ZnO (zinc monoxide) (space group I4cm), -1.5% biaxial strain in the (110) plane | DFT-HSE06 | calculated E<sub>g</sub> (direct) 2.685 eV; vs experiment: unstrained ZnO (P63mc): band gap 3.2 eV (bulk)
MgHg<sub>4</sub>SeTe<sub>4</sub> (space group Imm2) | PET-OMAD-S (machine-learned potential) (remark: without LO-TO splitting) | highest optical phonon frequency at Γ 262 cm-1
SrCaMgTeO<sub>6</sub> (space group Cm) | optPBE-vdW (remark: doubtful) | direction-averaged hole mass m<sub>h</sub> (harmonic mean) 1.921 m_0
TiTaCd<sub>2</sub> (space group P4/mmm) | HISS | mean atomic volume 18.8 Å³ per atom
CaFe<sub>2</sub>HfO<sub>6</sub> (space group R3) | PBEsol+DMFT (remark: not the ground state) | largest screened d-shell local moment in the paramagnetic phase 4.704 μ_B | largest unscreened (instantaneous) d-shell local moment 4.731 μ_B
Sn<sub>5</sub>Ge<sub>2</sub>Si<sub>3</sub> (space group Imm2) | MACE-MPA-0 (machine-learned potential) | softest optical mode frequency at q = 0 (negative if unstable) 27.23 cm-1
Hf2N2S (space group P-3m1), +2.25% uniaxial strain along [0001] | DFT-HSE06 | calculated energy gap 1.45 eV
Fr<sub>2</sub>MnCl<sub>6</sub> (space group Fm-3m) | DFT-PBEsol | bulk modulus B<sub>0</sub> 11 GPa
BeOsSi (space group I4mm) | TM | mean atomic volume 11.2 Å³ per atom
TaHfMo<sub>2</sub>P<sub>4</sub> (space group Pmm2) | DFT-PBEsol | elastic-constant Debye temperature T<sub>D</sub> 495.8 K
MgHgS<sub>2</sub> (space group Pmc2<sub>1</sub>) | DFT-PBEsol | bulk modulus B<sub>0</sub> 58 GPa
TaNbNi2 (space group P4/mmm) | DFT-PBEsol | E<sub>form</sub> -0.18 eV per atom
C49 titanium disilicide, +1% biaxial strain in the (100) plane | WC | mean density of states in a window of roughly ±0.2 eV centred on E<sub>F</sub> 0.268 states/eV per atom
MgFeO<sub>2</sub> (space group P4/mmm) | DFT (LDA) | net magnetization 0.95 μ_B/atom
InSiP (space group R3m) | MACE-MPA-0 (machine-learned potential) | c<sub>44</sub> 24.64 GPa | Poisson's ratio ν<sub>H</sub> in the Hill approximation 0.314 | theoretical Vickers hardness (H<sub>v</sub>, empirical model) 4.300 GPa | polycrystalline longitudinal sound velocity 5.192 km/s | polycrystalline shear wave velocity 2.704 km/s | elastic-constant Debye temperature T<sub>D</sub> 309.3 K
In<sub>2</sub>Al<sub>2</sub>SbAs<sub>3</sub> (space group P-4m2), +1.5% uniaxial strain along [001], other dimensions held | DFT (LDA) | calculated E<sub>g</sub> (direct) 0.238 eV